Computed values

We ran LDA on Ti substituting for Hf in HfNbCN in R3m (1 in 7) and found that its lattice constant a is 3.132 Å, its lattice constant c is 15.46 Å, its mean distance from the doped site to its 6 nearest neighbours is 2.193 Å and its change in volume per atom is -1.177 %.

We ran r2SCAN on GaB3As4 in P-43m and found that its volume is 15.9 Å³/atom.

When Al3In in I4/mmm is calculated with PET-OMAD-S (machine-learned potential), the volume is 18.6 Å³/atom.

When Sb4SSe2Te3 in Cm is calculated with PET-MAD-S 1.6+D3(BJ) (machine-learned potential), the bulk modulus is 29 GPa.

We ran rSCAN on the (0001) MgAl2 surface in P-3m1 (slab thickness = 21.5 Å) and found that its work function is 4.11 eV.

We ran WC on the (110) surface of rock-salt TiN in Fm-3m (8.9 Å film) (remark: doubtful: it includes the strain energy of another functional's geometry) and found that its surface energy is 2.92 J/m2.

When LaYGeI2 in R3m is calculated with MACE-MPA-0+D3(BJ) (machine-learned potential), the elastic constant C44 is 11.37 GPa and the Poisson's ratio (Hill average) is 0.300.

We ran SevenNet-0 (machine-learned potential) on Hf5NbN6 in C2/m and found that its formation energy is -1.67 eV/atom.

As measured, MoNi4 (I4/m) has a = 5.73, c = 3.57 Å (D1a). When MoNi4 in I4/m is calculated with PBE, the lattice constant a is 5.731 Å, the lattice constant c is 3.558 Å, the density is 9.397 g/cm³, the mean distance to the nearest neighbour is 2.537 Å and the shortest distance between two atoms is 2.535 Å.

When a (001) film of NiSi (about 11 Å thick, with Co for the outermost Ni) is calculated with PBE, the work function is 4.45 eV.

When the (010) surface of FeNiB2 in Pmc21 (3.9 Å film) is calculated with PBEsol, the mean distance to the nearest neighbour is 1.860 Å, the distance between the film's outermost nuclei is 2.736 Å and the shortest distance between two atoms is 1.707 Å.

When the (100) YTiGe surface in P4/nmm (slab thickness = 8.0 Å) is calculated with PBEsol, the work function is 3.53 eV.

When the (010) surface of InGa5P6 in Cm (5.8 Å film) is calculated with PBEsol, the calculated band gap is 0.31 eV.

We ran rev-vdW-DF2 on the (010) TaNb2N3 surface in Amm2 (slab thickness = 8.9 Å) and found that its work function is 4.51 eV.

When W3Pd3Si2Ge in P-6 is calculated with r2SCAN, the density of states within about 0.4 eV of the Fermi level is 0.574 states/eV per atom.

When Mo at the Nb position in TiTaNbC3 in P3m1 (substituted fraction x = 1/4) is calculated with PBE, the lattice constant a is 3.132 Å, the lattice constant c is 7.647 Å, the mean distance from the doped site to its 6 nearest neighbours is 2.218 Å and the change in volume per atom is -0.701 %.